With r2SCAN, we obtain for La₈Au₆LiCu (Fmm2, no. 42) an average distance between Li and its 9 nearest neighbours of 3.147 Å.